Relaxed structures from a DFT study of the reaction In-O + H2 → In-H + H-O of one molecule with one In-O bond in amorphous InGaZnO4

They can include metastable forms, forms that only their symmetry keeps from distorting, and reference structures, such as a clean host or a free molecule. Many lattices were held, and may come from another functional. Learned potentials proposed many of the starting structures, and made any amorphous part.

A cell of the film after the reaction (15 Ga, 2 H, 15 In, 60 O and 15 Zn atoms), relaxed in r2SCAN+rVV10:
107
Lattice="10.7623 0.0658 0.0979 0.0632 10.8061 0.1781 0.0955 0.1814 10.9394" pbc="T T T"
In 1.754 4.582 0.117
In 9.815 2.128 0.218
O 7.684 8.567 0.238
O 2.957 10.795 0.283
In 6.721 4.317 0.375
Ga 6.095 9.43 0.489
O 8.475 0.476 0.612
O 3.045 2.558 0.597
O 5.822 2.229 0.88
O 0.19 8.991 0.869
O 0.438 6.327 1.013
Ga 4.192 1.023 1.075
Ga 9.69 5.336 1.117
In 3.838 6.835 1.211
O 10.592 3.714 1.438
O 0.07 0.926 1.826
O 2.934 4.991 1.802
O 5.915 6.122 1.764
Zn 7.467 7.358 1.794
O 5.453 10.492 1.79
In 1.724 10.193 1.934
O 7.752 3.757 2.259
O 2.625 8.218 2.291
Ga 6.552 2.364 2.607
Zn 3.291 3.06 2.552
O 8.946 6.275 2.578
O 3.177 0.976 2.693
Zn 10.822 7.657 2.685
In 9.075 10.719 2.809
O 7.523 8.96 3.103
In 0.069 2.514 3.288
O 5.101 3.264 3.386
Zn 5.317 5.352 3.389
O 7.281 0.959 3.534
Zn 2.058 5.312 3.542
Zn 6.062 10.148 3.582
Ga 8.318 4.955 3.732
O 1.862 3.384 3.924
O 9.995 9.086 3.854
O 3.762 6.102 4.18
O 0.944 6.707 4.166
O 1.718 9.975 4.204
Zn 2.753 8.041 4.277
Ga 3.185 0.172 4.368
O 9.964 0.98 4.488
O 9.635 3.946 4.491
O 4.626 9.78 4.707
O 6.763 5.059 4.75
Ga 8.218 8.544 4.811
Zn 5.668 3.428 5.258
O 8.838 6.804 5.254
Ga 10.843 10.087 5.352
Zn 8.229 1.217 5.477
O 3.524 1.359 5.651
O 6.537 8.105 5.702
Zn 2.51 2.97 5.766
Ga 10.637 6.787 5.757
O 8.678 9.996 5.98
Zn 3.9 5.927 6.056
O 3.382 8.002 6.161
O 6.769 2.259 6.271
O 4.18 3.815 6.442
Zn 9.81 3.877 6.404
O 0.198 8.349 6.383
Ga 5.025 8.98 6.411
In 7.142 6.275 6.517
O 0.96 3.085 6.917
O 0.862 10.64 6.875
O 10.572 5.568 7.133
In 4.913 1.446 7.219
O 9.115 2.22 7.248
O 5.977 10.417 7.277
O 2.542 5.676 7.499
O 5.296 6.11 7.527
O 8.072 4.773 7.692
In 0.12 1.327 7.845
In 7.923 9.796 7.918
Ga 7.592 2.985 8.063
Ga 1.221 4.53 8.09
Ga 0.328 9.146 8.063
In 2.856 7.538 8.217
O 7.739 7.637 8.315
O 4.597 8.663 8.4
O 3.312 1.05 8.523
In 4.481 4.385 8.526
O 5.833 2.744 8.723
H 7.629 0.658 8.762
In 9.326 6.072 8.946
O 9.769 10.293 8.957
H 5.88 10.598 9.129
O 1.854 9.102 9.208
O 2.611 3.738 9.26
O 10.566 7.705 9.323
In 5.929 7.266 9.351
Zn 3.613 10.07 9.527
O 0.175 4.725 9.636
O 0.666 1.671 9.792
Ga 2.519 1.895 9.958
O 8.174 3.057 10.066
O 5.711 10.841 10.071
O 5.353 5.401 10.173
O 2.611 6.768 10.347
Zn 7 1.476 10.358
Ga 1.026 7.843 10.636
Zn 9.425 9.796 10.836
O 8.423 5.819 10.858
O 5.013 8.299 10.958

A cell of the film after the reaction (15 Ga, 2 H, 15 In, 60 O and 15 Zn atoms), relaxed in r2SCAN+rVV10:
107
Lattice="10.9419 -0.1545 -0.3054 -0.1543 10.8275 0.1585 -0.3011 0.157 10.7519" pbc="T T T"
Zn 6.79 0.791 -0.066
In 5.402 5.487 0.089
O 7.309 9.771 0.194
O 1.654 9.37 0.269
Zn 5.586 8.649 0.632
O 0.229 3.799 0.686
O 1.666 6.224 0.88
Ga 2.876 10.765 0.955
O 2.919 1.951 1.212
O 8.513 7.023 1.206
O 4.356 7.059 1.159
O 9.876 9.936 1.311
O 4.572 10.247 1.318
Ga 4.617 2.821 1.379
O 6.168 1.837 1.462
In 9.625 1.089 1.564
Ga 8.346 8.894 1.592
O 9.03 3.245 1.786
O 4.804 4.509 2.175
In 0.548 8.9 2.167
In 3.024 6.034 2.531
O 6.711 8.908 2.555
Zn 7.497 2.696 2.703
In 0.03 4.102 2.74
O 1.982 10.507 2.686
In 5.837 0.025 2.813
Ga 8.814 6.47 2.957
O 7.982 0.663 3.06
In 2.302 1.692 3.193
O 1.904 7.711 3.178
O 9.636 8.168 3.219
O 0.153 1.974 3.267
O 2.069 4.242 3.409
O 4.416 1.516 3.53
O 10.107 5.375 3.59
O 7.088 6.195 3.582
Ga 5.685 4.884 3.813
Ga 6.034 7.803 3.867
O 4.597 6.546 4.028
Zn 2.87 9.162 3.988
O 6.699 3.393 4.21
O 4.746 9.365 4.334
Ga 8.28 0.465 4.928
Zn 10.439 8.784 4.879
O 2.097 1.935 5.227
In 5.31 2.171 5.28
O 4.518 4.213 5.279
O 9.781 10.55 5.281
O 8.84 2.206 5.412
O 1.514 9.433 5.438
O 6.532 0.327 5.484
In -0.105 1.861 5.472
Zn 10.315 5.493 5.529
In 2.4 4.052 5.567
O 6.748 8.138 5.574
Zn 4.227 6.517 5.911
O 0.326 3.938 6.132
O 8.418 5.228 6.183
Ga 5.329 9.529 6.18
In 2.212 0.256 6.454
O 2.437 5.948 6.492
O -0.274 7.455 6.472
Ga 8.225 3.448 6.636
Ga 7.379 6.71 6.608
O 4.284 0.291 6.76
O 3.967 8.217 6.848
O 6.48 2.871 7.039
In 1.776 7.913 7.026
Zn 5.198 4.305 7.334
O 5.714 6.145 7.278
O 0.642 1.297 7.492
H 10.059 9.936 7.523
O 3.461 3.461 7.572
Zn 6.591 0.964 7.651
O 8.326 0.247 7.766
Zn 0.251 3.199 7.984
O 5.959 9.359 7.969
O 8.212 7.393 8.096
Zn 10.154 7.382 8.133
O 9.264 3.16 8.201
O 2.026 9.724 8.224
Zn 2.661 5.143 8.356
O 10.282 9.475 8.361
Ga 5.006 7.711 8.505
Ga 3.929 10.525 8.802
Zn 9.445 1.245 8.902
O 1.035 6.992 8.973
In 7.826 9.342 9.017
O 5.352 1.06 9.124
Zn 3.87 2.418 9.139
O 3.795 6.376 9.236
O 1.282 4.162 9.281
Ga 0.825 10.655 9.416
O 2.781 0.78 9.679
O 9.582 5.722 9.71
O 4.067 8.963 9.724
O 6.201 7.433 10.011
Ga 7.956 6.66 10.111
H 8.918 8.32 10.146
O 0.119 1.183 10.239
In 8.723 3.777 10.345
O 7.047 4.985 10.318
Ga 0.423 5.514 10.321
O 4.233 3.751 10.445
In 2.48 7.755 10.427
O 8.318 1.705 10.491
Zn 1.249 2.702 10.661

A cell of the film with the gas or its products, at a minimum along the reaction's path (15 Ga, 2 H, 15 In, 60 O and 15 Zn atoms), relaxed in r2SCAN+rVV10:
107
Lattice="10.9419 -0.1545 -0.3054 -0.1543 10.8275 0.1585 -0.3011 0.157 10.7519" pbc="T T T"
Zn 6.994 0.793 -0.084
In 5.387 5.419 0.115
O 7.448 9.746 0.064
O 1.744 9.251 0.495
O 0.382 3.499 0.583
Zn 5.638 8.591 0.646
O 1.719 6.027 0.931
In 10.231 1.259 0.952
O 8.815 7.264 0.972
Ga 2.94 10.752 1.02
O 4.353 7.028 1.156
O 2.974 1.887 1.26
O 4.631 10.174 1.324
O 6.299 1.763 1.411
O 10.016 10.061 1.432
Ga 4.708 2.734 1.485
Ga 8.458 9.07 1.547
O 9.151 3.111 1.587
O 4.881 4.512 2.154
In 0.613 8.914 2.414
O 6.795 8.91 2.459
Zn 7.747 2.405 2.649
In 0.186 4.132 2.579
In 3.118 6.013 2.587
Ga 8.996 6.579 2.725
In 5.851 -0.014 2.825
O 2.1 10.493 2.798
O 0.258 2.028 3.154
O 9.716 8.247 3.232
In 2.382 1.694 3.267
O 10.442 5.623 3.28
O 7.281 6.253 3.299
O 2.055 7.684 3.29
O 4.525 1.667 3.427
O 2.194 4.205 3.4
O 7.715 0.616 3.502
Ga 5.876 4.986 3.681
Ga 6.329 7.865 3.92
O 6.904 3.499 3.995
H 9.462 3.941 4.029
O 4.859 6.623 4.024
H 8.724 3.817 4.083
Zn 2.94 9.17 4.147
O 4.855 9.396 4.468
In 10.752 1.777 4.977
Zn 10.342 8.831 5.02
In 5.595 2.337 5.108
O 4.651 4.255 5.188
O 9.8 10.616 5.234
Ga 8.214 0.363 5.344
O 2.068 1.877 5.302
Zn 10.387 5.628 5.298
In 2.505 3.997 5.538
O 7.243 8.191 5.49
O 1.504 9.452 5.519
O 8.79 2.172 5.567
O 6.332 0.485 5.82
Zn 4.246 6.62 5.83
O 0.348 4.048 5.909
O 8.506 5.335 6.088
O 10.614 7.318 6.259
Ga 5.047 9.746 6.34
O 2.488 5.944 6.416
Ga 8.306 3.591 6.615
Ga 7.502 6.796 6.642
In 1.89 0.268 6.714
O 3.884 8.221 6.886
O 3.966 0.161 7.001
O 6.567 3.049 7.045
In 1.737 7.901 7.048
Zn 5.233 4.436 7.223
O 5.777 6.268 7.203
O 0.368 1.549 7.415
O 8.377 0.223 7.476
O 3.563 3.502 7.537
Zn 6.716 1.179 7.707
Zn 0.286 3.496 7.774
O 5.995 9.235 7.899
O 9.358 3.304 8.135
Zn 2.695 5.183 8.285
O 8.202 7.304 8.299
Zn 10.199 7.309 8.308
Zn 9.722 1.271 8.412
O 1.498 9.634 8.367
Ga 5.026 7.688 8.512
In 7.858 9.397 8.877
O 1.111 6.844 8.997
Ga 3.953 10.596 8.982
O 5.479 1.059 9.13
Zn 4.065 2.473 9.09
O 1.386 4.095 9.203
O 3.865 6.322 9.231
O 9.888 9.023 9.265
O 4.011 8.937 9.688
O 2.865 0.833 9.756
O 9.65 5.649 9.828
Ga 0.453 10.163 9.807
O 8.461 1.633 10.117
Ga 7.926 6.581 10.116
O 6.188 7.406 10.088
O 0.18 1.069 10.218
In 8.705 3.721 10.198
O 7.046 4.941 10.333
Ga 0.5 5.34 10.337
Zn 1.569 2.52 10.401
O 4.255 3.671 10.527
In 2.496 7.648 10.476

A cell of the film with the gas or its products, at a minimum along the reaction's path (15 Ga, 2 H, 15 In, 60 O and 15 Zn atoms), relaxed in r2SCAN+rVV10:
107
Lattice="10.9419 -0.1545 -0.3054 -0.1543 10.8275 0.1585 -0.3011 0.157 10.7519" pbc="T T T"
Zn 6.937 0.803 -0.072
O 7.419 9.756 0.038
In 5.368 5.436 0.114
O 1.732 9.274 0.459
O 0.344 3.552 0.6
Zn 5.618 8.598 0.632
In 10.177 1.167 0.862
O 1.689 6.102 0.919
O 8.79 7.243 0.934
Ga 2.947 10.755 0.995
O 4.33 7.044 1.156
O 2.99 1.89 1.254
O 4.659 10.223 1.268
O 6.308 1.797 1.437
O 10.001 9.972 1.362
Ga 4.712 2.749 1.466
Ga 8.426 9.035 1.494
O 9.136 3.009 1.594
O 4.846 4.517 2.159
In 0.624 8.887 2.368
O 6.786 8.938 2.443
In 3.075 6.005 2.576
Zn 7.753 2.444 2.738
In 0.096 3.965 2.666
Ga 8.939 6.547 2.675
In 5.834 0.004 2.811
O 2.163 10.437 2.772
O 0.328 1.75 2.935
O 7.212 6.296 3.228
O 9.751 8.17 3.201
In 2.409 1.64 3.261
O 10.205 5.446 3.341
O 2.005 7.649 3.331
O 4.524 1.676 3.445
O 2.124 4.215 3.418
O 7.664 0.637 3.548
Ga 5.863 5.011 3.669
Ga 6.293 7.888 3.897
O 6.955 3.582 4.042
O 4.824 6.643 4.008
Zn 2.927 9.141 4.145
H 10.379 3.249 4.161
O 4.841 9.406 4.456
In 10.637 1.528 4.768
Zn 10.343 8.799 4.959
In 5.626 2.376 5.088
O 4.655 4.272 5.176
O 9.658 10.506 5.234
O 1.948 1.956 5.262
Zn 10.216 5.826 5.26
Ga 8.114 0.346 5.395
H -0.015 3.906 5.458
In 2.542 4.041 5.529
O 7.224 8.197 5.462
O 1.467 9.507 5.491
O 8.743 2.155 5.554
O 6.256 0.513 5.844
Zn 4.254 6.678 5.817
O 8.444 5.356 6.072
O 0.429 4.442 6.19
O 10.585 7.398 6.295
Ga 4.999 9.777 6.337
O 2.539 5.994 6.41
Ga 8.271 3.596 6.565
Ga 7.456 6.823 6.638
In 1.865 0.325 6.695
O 3.852 8.272 6.876
O 3.924 0.206 6.994
O 6.535 3.078 7.049
In 1.719 7.933 7.032
Zn 5.199 4.46 7.226
O 5.742 6.294 7.205
O 0.265 1.558 7.286
O 8.306 0.227 7.459
O 3.517 3.528 7.521
Zn 6.666 1.223 7.729
Zn 0.251 3.423 7.85
O 5.97 9.24 7.878
O 9.303 3.306 8.115
Zn 2.634 5.225 8.274
O 8.175 7.316 8.287
Zn 10.181 7.317 8.324
O 1.491 9.676 8.337
Zn 9.659 1.274 8.353
Ga 4.999 7.704 8.505
In 7.828 9.401 8.862
O 1.106 6.861 8.971
Ga 3.904 10.614 8.97
O 5.427 1.077 9.139
Zn 4.004 2.493 9.079
O 1.372 4.105 9.23
O 3.848 6.331 9.224
O 9.867 9.053 9.23
O 2.818 0.853 9.741
O 3.99 8.956 9.675
O 9.629 5.658 9.787
Ga 0.438 10.185 9.773
O 0.142 1.103 10.133
O 8.405 1.628 10.072
Ga 7.897 6.569 10.082
O 6.164 7.408 10.076
In 8.697 3.715 10.205
O 7.035 4.935 10.359
Ga 0.472 5.354 10.367
Zn 1.531 2.553 10.462
O 4.255 3.686 10.513
In 2.485 7.66 10.453

A cell of the film after the reaction (15 Ga, 2 H, 15 In, 60 O and 15 Zn atoms), relaxed in r2SCAN+rVV10:
107
Lattice="10.9419 -0.1545 -0.3054 -0.1543 10.8275 0.1585 -0.3011 0.157 10.7519" pbc="T T T"
Zn 6.924 0.788 -0.08
O 7.427 9.75 0.033
In 5.386 5.438 0.133
O 1.738 9.27 0.45
O 0.339 3.561 0.635
Zn 5.629 8.599 0.622
In 10.176 1.154 0.883
O 1.692 6.13 0.909
O 8.797 7.253 0.903
Ga 2.952 10.745 0.992
O 4.336 7.047 1.157
O 2.992 1.882 1.267
O 10.024 9.95 1.309
O 4.663 10.214 1.267
O 6.297 1.785 1.435
Ga 4.707 2.745 1.462
Ga 8.436 9.04 1.499
O 9.134 2.987 1.615
O 4.836 4.511 2.156
In 0.621 8.87 2.367
O 6.783 8.926 2.43
In 3.072 6.005 2.569
Ga 8.914 6.561 2.639
Zn 7.745 2.416 2.741
In 0.088 3.936 2.72
In 5.834 -0.009 2.814
O 2.169 10.409 2.767
O 0.329 1.734 2.949
O 7.191 6.283 3.193
O 9.709 8.196 3.181
In 2.403 1.594 3.267
O 10.192 5.472 3.278
O 1.995 7.636 3.337
O 2.136 4.233 3.424
O 7.684 0.599 3.529
O 4.521 1.649 3.462
Ga 5.854 4.997 3.668
Ga 6.289 7.875 3.884
O 6.936 3.563 4.023
O 4.819 6.629 4.014
Zn 2.929 9.119 4.147
H 10.549 3.379 4.275
O 4.845 9.382 4.453
In 10.631 1.675 4.817
Zn 10.302 8.804 4.961
In 5.633 2.357 5.095
O 4.66 4.26 5.186
Zn 10.109 5.711 5.19
O 9.729 10.569 5.233
O 1.976 1.948 5.267
Ga 8.149 0.333 5.378
O 7.264 8.176 5.427
O 8.695 2.165 5.548
In 2.552 3.996 5.511
O 1.469 9.493 5.489
O 6.276 0.488 5.827
Zn 4.247 6.673 5.818
O 8.384 5.324 6.069
O 10.586 7.333 6.227
Ga 4.996 9.772 6.33
O 0.485 4.609 6.37
O 2.544 5.972 6.456
Ga 8.249 3.576 6.606
Ga 7.444 6.823 6.63
In 1.836 0.325 6.666
H 1.036 5.377 6.671
O 3.846 8.264 6.872
O 3.914 0.2 6.97
In 1.71 7.958 7.036
O 6.513 3.047 7.07
Zn 5.203 4.45 7.219
O 5.734 6.288 7.2
O 0.27 1.59 7.3
O 8.317 0.216 7.454
O 3.52 3.51 7.527
Zn 6.656 1.176 7.718
O 5.996 9.205 7.84
Zn 0.239 3.426 7.895
O 9.29 3.294 8.139
Zn 2.705 5.17 8.348
O 8.184 7.302 8.271
Zn 10.187 7.294 8.277
O 1.523 9.708 8.345
Zn 9.65 1.265 8.374
Ga 5.009 7.702 8.501
O 1.121 6.875 8.939
In 7.837 9.388 8.859
Ga 3.847 10.607 8.947
O 5.415 1.038 9.127
Zn 4.027 2.477 9.087
O 3.869 6.335 9.243
O 9.886 9.047 9.168
O 1.382 4.109 9.272
O 4 8.956 9.661
O 2.816 0.864 9.755
O 9.635 5.647 9.77
Ga 0.438 10.188 9.776
O 0.137 1.104 10.14
O 8.402 1.619 10.092
Ga 7.908 6.563 10.065
O 6.177 7.408 10.065
In 8.702 3.705 10.238
O 7.045 4.934 10.369
Ga 0.466 5.349 10.398
In 2.493 7.664 10.44
Zn 1.523 2.551 10.49
O 4.263 3.688 10.508

A cell of the film with the gas or its products, at a minimum along the reaction's path (15 Ga, 2 H, 15 In, 60 O and 15 Zn atoms), relaxed in r2SCAN+rVV10:
107
Lattice="10.9419 -0.1545 -0.3054 -0.1543 10.8275 0.1585 -0.3011 0.157 10.7519" pbc="T T T"
Zn 6.962 0.839 -0.066
O 7.412 9.77 0.069
In 5.38 5.426 0.159
H 3.1 4.24 0.414
O 1.711 9.298 0.476
O 0.277 3.645 0.597
Zn 5.578 8.608 0.659
H 2.546 4.434 0.889
In 10.122 1.198 1.016
O 1.428 6.33 1.019
O 8.767 7.242 1.003
Ga 2.915 10.775 0.992
O 2.958 1.904 1.233
O 4.256 7.024 1.177
O 4.61 10.212 1.319
O 6.328 1.764 1.48
Ga 4.735 2.72 1.51
Ga 8.394 9.045 1.535
O 9.967 10.003 1.458
O 9.106 3.04 1.634
O 4.865 4.506 2.165
In 0.582 8.823 2.338
O 6.742 8.907 2.461
In 0.08 4.101 2.637
In 3.014 6.078 2.616
In 5.851 0.008 2.824
Zn 7.751 2.459 2.815
Ga 8.884 6.56 2.773
O 2.059 10.482 2.768
O 0.248 1.999 3.154
In 2.354 1.663 3.252
O 7.156 6.308 3.34
O 9.739 8.158 3.266
O 4.489 1.685 3.415
O 2.098 4.278 3.398
O 10.057 5.349 3.43
O 1.96 7.693 3.413
O 7.746 0.58 3.48
Ga 5.805 4.995 3.711
Ga 6.182 7.891 3.921
O 4.736 6.62 4.04
O 6.865 3.548 4.1
Zn 2.874 9.224 4.157
O 4.793 9.426 4.435
Zn 10.387 8.87 4.988
In 5.503 2.347 5.132
O 4.568 4.266 5.219
Ga 8.213 0.417 5.323
In -0.173 1.94 5.311
O 2.064 1.903 5.295
O 9.796 10.638 5.272
O 8.789 2.265 5.41
Zn 10.302 5.636 5.359
In 2.439 4.034 5.54
O 6.961 8.229 5.573
O 1.486 9.513 5.553
O 6.324 0.497 5.785
O 0.305 4.064 5.933
Zn 4.205 6.604 5.871
O 8.425 5.389 6.111
O 10.584 7.346 6.265
Ga 5.092 9.709 6.319
O 2.433 5.965 6.449
Ga 8.241 3.613 6.53
Ga 7.402 6.822 6.672
In 1.913 0.318 6.759
O 3.876 8.226 6.905
O 3.988 0.162 6.979
O 6.521 3.056 7.019
In 1.71 7.935 7.049
Zn 5.17 4.412 7.282
O 5.711 6.247 7.276
O 8.354 0.287 7.441
O 0.365 1.588 7.454
O 3.484 3.507 7.575
Zn 6.672 1.205 7.693
Zn 0.221 3.549 7.808
O 5.918 9.309 7.99
O 9.271 3.309 8.087
Zn 2.63 5.204 8.304
O 8.122 7.39 8.3
Zn 10.139 7.372 8.278
Zn 9.69 1.311 8.425
O 1.455 9.654 8.359
Ga 4.973 7.689 8.55
In 7.828 9.473 8.873
O 1.067 6.892 9.005
Ga 4.008 10.587 8.962
O 5.472 1.087 9.14
Zn 3.957 2.444 9.118
O 1.297 4.166 9.25
O 3.809 6.312 9.287
O 9.853 9.089 9.253
O 2.849 0.812 9.712
O 9.572 5.703 9.721
O 3.963 8.941 9.711
Ga 0.432 10.221 9.792
O 8.441 1.647 10.116
Ga 7.885 6.609 10.112
O 6.129 7.405 10.132
In 8.697 3.736 10.206
O 0.139 1.109 10.277
O 7.051 4.963 10.403
Ga 0.411 5.478 10.371
Zn 1.437 2.594 10.467
O 4.412 3.617 10.518
In 2.436 7.687 10.478

A cell of the film with the gas or its products, at a minimum along the reaction's path (15 Ga, 2 H, 15 In, 60 O and 15 Zn atoms), relaxed in r2SCAN+rVV10:
107
Lattice="10.9419 -0.1545 -0.3054 -0.1543 10.8275 0.1585 -0.3011 0.157 10.7519" pbc="T T T"
Zn 6.941 0.775 -0.083
O 7.404 9.717 0.02
In 5.316 5.429 0.057
O 1.75 9.406 0.387
Zn 5.612 8.63 0.566
Ga 3.092 -0.018 0.804
O 0.489 3.865 0.802
O 1.294 6.749 0.934
In 10.092 1.069 1.003
O 4.282 7.147 0.998
O 8.688 7.127 0.973
O 4.643 10.248 1.244
O 2.951 1.888 1.281
O 9.98 9.866 1.291
O 6.292 1.782 1.402
Ga 4.712 2.763 1.47
O 9.068 2.975 1.531
Ga 8.394 8.952 1.483
H 2.9 4.793 1.79
O 5.272 4.475 2.024
In 0.601 8.655 2.123
O 6.753 8.899 2.423
In 3.064 6.402 2.469
Zn 7.676 2.472 2.749
O 2.075 10.412 2.717
In 5.842 0.017 2.781
In -0.094 3.916 2.753
Ga 8.922 6.516 2.761
H 2.497 4.22 2.871
O 0.137 1.814 3.174
O 9.779 8.123 3.159
In 2.303 1.533 3.293
O 7.751 0.588 3.4
O 4.478 1.69 3.406
O 7.24 6.323 3.447
O 10.102 5.324 3.462
O 1.918 7.71 3.492
O 1.949 3.788 3.589
Ga 5.878 5.01 3.674
O 4.77 6.632 3.944
Ga 6.226 7.909 3.902
O 6.925 3.556 4.136
Zn 2.87 9.262 4.144
O 4.804 9.426 4.378
Zn 10.422 8.855 4.858
In 5.501 2.369 5.099
O 4.552 4.289 5.172
Ga 8.194 0.4 5.257
O 9.759 10.57 5.274
In -0.164 1.841 5.387
O 2.043 1.795 5.351
O 8.811 2.236 5.377
Zn 10.35 5.582 5.404
O 1.486 9.535 5.528
O 7 8.266 5.551
O 6.325 0.502 5.714
In 2.468 3.915 5.689
Zn 4.217 6.537 5.79
O 0.322 3.991 6.003
O 8.47 5.376 6.12
O 10.614 7.356 6.174
Ga 5.12 9.705 6.259
O 2.436 5.931 6.402
Ga 8.236 3.592 6.474
Ga 7.462 6.838 6.627
In 1.953 0.257 6.794
O 3.904 8.206 6.797
O 4.034 0.163 6.936
In 1.743 7.904 6.93
O 6.508 3.059 6.975
O 5.755 6.263 7.199
Zn 5.211 4.439 7.313
O 8.324 0.299 7.397
O 0.378 1.505 7.532
Zn 6.659 1.211 7.644
O 3.51 3.545 7.595
Zn 0.2 3.497 7.896
O 5.957 9.309 7.918
O 9.228 3.252 8.059
Zn 10.21 7.564 8.168
Zn 2.548 5.229 8.317
O 8.22 7.399 8.261
Zn 9.66 1.268 8.426
O 1.52 9.57 8.361
Ga 5.004 7.697 8.455
In 7.849 9.475 8.824
O 1.006 6.885 8.94
Ga 4.055 10.631 8.921
O 5.473 1.161 9.116
Zn 3.897 2.459 9.147
O 9.916 9.275 9.118
O 3.785 6.369 9.174
O 1.234 4.238 9.306
O 2.845 0.799 9.645
O 4.04 8.978 9.62
Ga 0.514 10.402 9.726
O 9.495 5.576 9.8
Ga 7.85 6.526 10.021
O 6.146 7.375 10.029
O 8.433 1.567 10.097
In 8.591 3.668 10.14
O 6.913 4.874 10.095
O 0.187 1.249 10.332
In 2.415 7.828 10.268
O 4.051 3.714 10.54
Ga 0.356 5.599 10.461
Zn 1.472 2.798 10.64

A cell of the film after the reaction (15 Ga, 2 H, 15 In, 60 O and 15 Zn atoms), relaxed in r2SCAN+rVV10:
107
Lattice="10.9419 -0.1545 -0.3054 -0.1543 10.8275 0.1585 -0.3011 0.157 10.7519" pbc="T T T"
Zn 6.948 0.784 -0.085
O 7.41 9.722 0.021
In 5.331 5.429 0.063
O 1.754 9.402 0.39
Zn 5.619 8.636 0.562
Ga 3.091 -0.013 0.801
O 0.449 3.855 0.776
O 1.301 6.746 0.932
In 10.092 1.065 1.007
O 4.295 7.15 1.001
O 8.699 7.129 0.972
O 4.642 10.249 1.241
O 2.946 1.896 1.28
O 9.987 9.863 1.292
O 6.291 1.781 1.405
Ga 4.711 2.762 1.466
O 9.067 2.97 1.546
Ga 8.399 8.951 1.484
H 2.879 4.803 1.775
O 5.25 4.476 2.034
In 0.606 8.648 2.127
O 6.755 8.897 2.42
In 3.08 6.402 2.472
In -0.088 3.914 2.748
O 2.077 10.413 2.716
In 5.841 0.012 2.779
Zn 7.673 2.468 2.755
Ga 8.922 6.512 2.759
H 2.499 4.222 2.863
O 0.14 1.812 3.174
O 9.778 8.12 3.162
In 2.305 1.53 3.296
O 7.746 0.583 3.404
O 4.475 1.681 3.407
O 7.237 6.314 3.436
O 10.11 5.325 3.454
O 1.926 7.708 3.491
O 1.951 3.788 3.58
Ga 5.874 5.003 3.679
O 4.773 6.63 3.948
Ga 6.23 7.905 3.898
O 6.917 3.549 4.14
Zn 2.866 9.267 4.149
O 4.803 9.423 4.38
Zn 10.415 8.854 4.863
In 5.494 2.36 5.101
O 4.546 4.283 5.17
Ga 8.19 0.396 5.261
O 9.756 10.571 5.275
In -0.172 1.844 5.385
O 2.037 1.801 5.352
O 8.803 2.233 5.382
Zn 10.345 5.585 5.398
O 7.012 8.262 5.541
O 1.482 9.54 5.532
O 6.324 0.5 5.722
In 2.459 3.921 5.685
Zn 4.208 6.548 5.788
O 0.315 3.995 5.998
O 8.465 5.372 6.114
O 10.609 7.353 6.178
Ga 5.111 9.708 6.261
O 2.432 5.936 6.4
Ga 8.231 3.591 6.478
Ga 7.457 6.835 6.62
In 1.944 0.267 6.8
O 3.897 8.21 6.801
O 4.028 0.167 6.937
In 1.735 7.911 6.938
O 6.503 3.058 6.976
O 5.749 6.262 7.191
Zn 5.201 4.438 7.293
O 8.327 0.296 7.405
O 0.37 1.517 7.529
Zn 6.664 1.212 7.649
O 3.501 3.546 7.591
Zn 0.196 3.507 7.894
O 5.959 9.302 7.909
O 9.227 3.259 8.063
Zn 10.201 7.531 8.176
Zn 2.555 5.235 8.315
O 8.21 7.395 8.252
Zn 9.659 1.274 8.43
O 1.515 9.581 8.367
Ga 5.006 7.696 8.453
In 7.847 9.467 8.821
O 1.024 6.89 8.935
Ga 4.051 10.636 8.922
O 5.476 1.159 9.116
Zn 3.902 2.465 9.142
O 9.909 9.243 9.132
O 3.794 6.368 9.179
O 1.241 4.24 9.306
O 2.85 0.81 9.649
O 4.045 8.981 9.617
Ga 0.495 10.38 9.737
O 9.514 5.604 9.769
Ga 7.859 6.531 10.023
O 6.152 7.377 10.026
O 8.441 1.579 10.103
O 6.942 4.878 10.137
In 8.63 3.682 10.155
O 0.187 1.236 10.331
In 2.427 7.828 10.273
O 4.069 3.716 10.535
Ga 0.368 5.604 10.455
Zn 1.466 2.79 10.63
